Computed values

[r2SCAN+rVV10 + harmonic transition-state theory on rescaled r2SCAN geometries and vibrations] TaSi2 in P6222, N migration by the interstitial mechanism, in the slowest direction, along [001] (remark: not checked against measurements; a lower path may have been missed): log10 of the diffusion coefficient in m²/s at 100 °C = -21.6, log10 of the diffusion coefficient in m²/s at 400 °C = -14.6, log10 of the diffusion coefficient in m²/s at 800 °C = -11.4, activation energy for diffusion from the Arrhenius slope at 400 °C = 1.17 eV, common logarithm of the diffusion frequency factor D₀ in m²/s at 400 °C = -5.9
[DFT (r2SCAN)] monoclinic ZrO₂, carbon–lanthanum complex (CO–LaZr), charge 0, at a 4-fold site of O, C1 symmetry, atom: the defect's C, with 1 O, 3 Zr and 1 La as neighbours: maximum eigenvalue of the atom's 3×3 on-site Hessian block (all other atoms frozen) = 30.1 eV/Å², on-site IFC (intermediate axis, other atoms fixed) = 25.9 eV/Å², smallest eigenvalue of the on-site force-constant matrix with all other atoms held fixed = 8.17 eV/Å²
[r2SCAN+rVV10] OH-terminated amorphous InGaZnO₄ (6.9 OH nm⁻²), Cl atom (in BClHO; bonded to B; accepting an H bond from O) of the adsorbed product of the step O-BCl2* + H2O → O-BCl(OH)* + HCl (earlier: BCl3 binds at O-H and loses Cl as HCl), coverage 0.86 × 10¹⁴ cm⁻² (remark: one small patch, and a learned potential made the glass; the surface is metastable, as it has a lower form; the product may have lower forms): bonded Cl–B distance = 1.83 Å, H···acceptor distance of the hydrogen bond accepted from O = 2.49 Å, z coordinate relative to the highest non-hydrogen atom of the slab without adsorbate = 1.2 Å
[PBE0-D3(BJ)//ωB97X-D3(BJ)] the gas-phase dissociative electron attachment e⁻ + ScCl3(NMe3) → ScCl3⁻ + NMe3 (remark: not checked against measurements): thermochemical threshold at 0 K = -0.04 eV
[hybrid DFT (HSE06)] amorphous Al₂O₃ film on amorphous InGaZnO₄, Al atom (bonded to 3 O at 1.68 to 1.74 Å and 1 S at 2.21 Å; bonded to the added S; 2.2 Å into the amorphous Al2O3 from the interface) at an O vacancy with added S (charge 0; 0.3 Å into the amorphous Al2O3 from the interface) in a stack (remark: one small model of the interface; includes a wider rearrangement of the stack): ground-state Al partial charge from intrinsic atomic orbitals = 1.25 e
[r2SCAN+rVV10] clean β-Si₃N₄(0001) surface, C atom (in C8H21N2Si; bonded to 3 H and C; one of 4 alike) of reacted SiH2(NEt2)2 (split into C8H21N2Si (on N and Si) and H (on Si)), coverage 0.67 × 10¹⁴ cm⁻² (remark: the surface is metastable, as it has a lower form; other products may be lower): bonded C–H distance = 1.09 Å, length of the C–C bond = 1.51 Å, z coordinate relative to the highest non-hydrogen atom of the slab without adsorbate = 2.8 Å
[RPBE] diffusion of the interstitial H along the Σ11 (113)[1-10] symmetric tilt grain boundary in fluorite NiSi2 (remark: not checked against measurements): diffusion barrier along [11̄0] = 0.51 eV, diffusion barrier along [332̄] = 0.86 eV, migration barrier along the easiest direction, referenced to bulk = 0.34 eV, migration barrier in the easiest direction minus the bulk's, plus the segregation energy = -0.77 eV
[DFT (r2SCAN)] diamond (C), substitutional cadmium atom (CdC), net magnetization 3 μB (q = +1), 2 μB (q = 0) (remark: such values missed their lab check): emission FWHM at 0 K for hole capture in charge state 0 = 0.21 eV
[G0W0@ωB97X-D3(BJ)//ωB97X-D3(BJ)] gaseous HNMe2, name: dimethylamine (remark: not checked against measurements): negative of the energy of occupied level 8 relative to vacuum, counted from the highest, degenerate levels grouped = 21.0 eV, negative of the energy of occupied level 9 relative to vacuum, counted from the highest, degenerate levels grouped = 23.0 eV, negative of the energy of occupied level 10 relative to vacuum, counted from the highest, degenerate levels grouped = 28.2 eV
[harmonic transition-state theory on rev-vdW-DF2] HfF* decomposition to Hf* + F* on Si-terminated HfSi(210) (axis convention b < c < a) (remark: this method missed its lab check on barriers): log10 of the forward rate constant in s⁻¹ at 200 °C = -4.0, log10 of the forward rate constant in s⁻¹ at 300 °C = -1.2, log10 of the forward rate constant in s⁻¹ at 400 °C = 0.8, log10 of the reverse reaction rate per site in s⁻¹ at unit coverages and 300 °C = 7.6
[ωB97M-V//ωB97X-D3(BJ)] the gas-phase protolysis Sn(CH3)4 + HBr → Sn(CH3)3Br + CH4: molar reaction enthalpy Δ_rH at T = 298 K = -141.8 kJ/mol, reaction Gibbs energy Δ_rG at 100 °C and 1 bar = -142.3 kJ/mol, reaction Gibbs energy Δ_rG at 200 °C and 1 bar = -142.2 kJ/mol, reaction Gibbs energy Δ_rG at 300 °C and 1 bar = -141.8 kJ/mol, reaction Gibbs energy Δ_rG at 400 °C and 1 bar = -141.3 kJ/mol
[r2SCAN with HSE06 band edges] Al3 Ga1 P4 in P4̄3m, No. 215, erbium atom occupying a gallium lattice site (ErGa), chemically ordered alloy, elemental reservoirs (Δμ_i = 0 for all species) (remark: the guest's 4f shell is frozen; not checked against measurements): formation energy with the Fermi level at midgap = -0.50 eV, ground-state defect charge for E_F − E_V = E_g/2 = 0.00 e